Simulation summary

1. NiIr3 in I4/mmm, single manganese impurity atom: r2SCAN meta-GGA enthalpy of solution of Mn -0.99 eV, solution energy of Mn at the solubility limit 0.16 eV, volume change per Mn solute atom 1.8 Å^3
2. Co21Al2B6 in Fm-3m, dilute Mn solute: r2SCAN meta-GGA enthalpy of solution of Mn -0.59 eV, solution energy of Mn at the solubility limit -0.03 eV, volume change per Mn solute atom 2.9 Å^3
3. AlTiN2 in R-3m, single manganese impurity atom: DFT-LDA enthalpy of solution of Mn -0.39 eV, solution energy of Mn at the solubility limit -0.05 eV, volume change per Mn solute atom -1.6 Å^3
4. ZrTi4N in C2/c, single manganese impurity atom: r2SCAN meta-GGA enthalpy of solution of Mn 0.00 eV, solution energy of Mn at the solubility limit 0.24 eV, volume change per Mn solute atom -6.6 Å^3
5. YHf3N4 in P6_3/mmc, single manganese impurity atom: r2SCAN meta-GGA enthalpy of solution of Mn 0.37 eV, solution energy of Mn at the solubility limit 0.37 eV, volume change per Mn solute atom -0.6 Å^3